{"compound": "tetragonal Sc6AlSn", "space_group": "P4/mmm", "system": "neutral missing tin atom, 32-atom supercell, elemental reference states", "method": "PBEsol", "defect formation energy [eV]": 4.21}
{"compound": "tetragonal Cs5HF4", "space_group": "I4/m", "system": "neutral cesium interstitial, 30-atom supercell, elemental reference states", "method": "HSE06", "remark": "doubtful: it includes the strain energy of another functional's geometry", "defect formation energy [eV]": 3.95}
{"compound": "cubic V3Mo5", "space_group": "Im-3m", "system": "neutral missing molybdenum atom (next to 2 Mo and 6 V), 32-atom supercell, Mo-rich conditions", "method": "PET-OMAD-S (machine-learned potential)", "defect formation energy [eV]": 3.33}
{"compound": "Cs2MoF6", "space_group": "P-3m1", "system": "neutral H interstitial, 27-atom cell, from the pure elements", "method": "vdW-DF2", "remark": "doubtful: it includes the strain energy of another functional's geometry", "defect formation energy [eV]": 1.07}
{"compound": "rhombohedral YSc2GaN4", "space_group": "R3m", "system": "neutral yttrium-on-gallium antisite (site 2 of 2), 48-atom supercell, elemental reference states", "method": "r2SCAN", "defect formation energy [eV]": -2.97}
{"compound": "monoclinic In2Al2N3P", "space_group": "Pm", "system": "neutral missing phosphorus atom (next to 1 Al and 3 In), 32-atom supercell, elemental reference states", "method": "r2SCAN", "defect formation energy [eV]": 0.22}
{"compound": "rhombohedral KLuO2", "space_group": "R-3m", "system": "neutral missing oxygen atom, 28-atom supercell, elemental reference states", "method": "SevenNet-l3i5+D3(BJ) (machine-learned potential)", "defect formation energy [eV]": 7.65}
{"compound": "orthorhombic NaAuO2", "space_group": "Cmcm", "system": "neutral missing gold atom, 48-atom supercell, elemental reference states", "method": "r2SCAN", "defect formation energy [eV]": 3.57}
{"compound": "TiPd7", "space_group": "Fm-3m", "system": "neutral Ti-on-Pd antisite (next to 10 Pd and 2 Ti), 32-atom cell, Ti-rich", "method": "PBEsol", "defect formation energy [eV]": -2.06}
{"compound": "monoclinic Ge5S2Se2Te", "space_group": "Cm", "system": "neutral missing selenium atom (site 2 of 2), 30-atom supercell, elemental reference states", "method": "PBEsol", "remark": "doubtful: the cells may differ in a second way, such as a distortion that only some of them made, so their differences needn't come from the stated change", "defect formation energy [eV]": 2.17}
{"compound": "Sb2STe2", "space_group": "Cm", "system": "neutral Sb vacancy (site 4 of 4), 30-atom cell, from the pure elements", "method": "mBEEF", "remark": "doubtful: it includes the strain energy of another functional's geometry", "defect formation energy [eV]": 1.48}
{"compound": "2H-SnS2", "space_group": "P-3m1", "system": "neutral missing tin atom, 27-atom supercell, Sn-rich conditions", "method": "SCAN", "remark": "doubtful: it includes the strain energy of another functional's geometry", "defect formation energy [eV]": 5.99}
{"compound": "monoclinic HPbSeBr", "space_group": "C2/m", "system": "neutral missing lead atom, 24-atom supercell, elemental reference states", "method": "LDA", "remark": "doubtful: it includes the strain energy of another functional's geometry", "defect formation energy [eV]": 2.10}
{"compound": "triclinic YRuAl11", "space_group": "P-1", "system": "neutral interstitial nitrogen atom, 26-atom supercell, elemental reference states", "method": "PBEsol", "defect formation energy [eV]": -1.96}
{"compound": "orthorhombic TiBr2I", "space_group": "Amm2", "system": "neutral iodine interstitial, 32-atom supercell, elemental reference states", "method": "SevenNet-l3i5 (machine-learned potential)", "remark": "doubtful: it includes the strain energy of another functional's geometry", "defect formation energy [eV]": 0.92}
{"compound": "rhombohedral Y8Ge3TeSe4", "space_group": "R-3m", "system": "neutral interstitial boron atom, 32-atom supercell, elemental reference states", "method": "PBEsol", "defect formation energy [eV]": 2.09}
{"compound": "hexagonal Zr3SnTe8", "space_group": "P63mc", "system": "neutral missing tellurium atom (site 4 of 4), 24-atom supercell, elemental reference states", "method": "PBEsol", "defect formation energy [eV]": 1.56}
{"compound": "monoclinic Mo12PtAg2Al", "space_group": "P2/m", "system": "neutral molybdenum-on-silver antisite (site 2 of 2), 32-atom supercell, elemental reference states", "method": "HSE06", "remark": "doubtful: it includes the strain energy of another functional's geometry", "defect formation energy [eV]": -1.59}
{"compound": "tetragonal ScNi2Au", "space_group": "P4/mmm", "system": "neutral missing scandium atom, 32-atom supercell, elemental reference states", "method": "r2SCAN+rVV10", "defect formation energy [eV]": 3.63}
{"compound": "tetragonal SrLaAs2O8", "space_group": "I-4", "system": "neutral missing oxygen atom (site 2 of 2), 24-atom supercell, elemental reference states", "method": "PBEsol", "defect formation energy [eV]": -1.18}
{"compound": "tetragonal Mg2Pd9In", "space_group": "P4/mmm", "system": "neutral magnesium-on-palladium antisite (site 3 of 4), 24-atom supercell, elemental reference states", "method": "r2SCAN-L", "remark": "doubtful: it includes the strain energy of another functional's geometry", "defect formation energy [eV]": -0.86}
{"compound": "hexagonal Sc10Ga3Bi3", "space_group": "P-62m", "system": "neutral interstitial oxygen atom, 32-atom supercell, elemental reference states", "method": "PBEsol", "defect formation energy [eV]": -5.89}
{"compound": "monoclinic Bi2Sb2SeTe5", "space_group": "C2/m", "system": "neutral missing antimony atom, 40-atom supercell, elemental reference states", "method": "HSE06+D3(BJ)", "remark": "doubtful: it includes the strain energy of another functional's geometry", "defect formation energy [eV]": 2.98}
{"compound": "tetragonal La8Sb5Te", "space_group": "I-4", "system": "neutral missing antimony atom (site 1 of 2), 28-atom supercell, elemental reference states", "method": "r2SCAN+D3(BJ)", "defect formation energy [eV]": 4.23}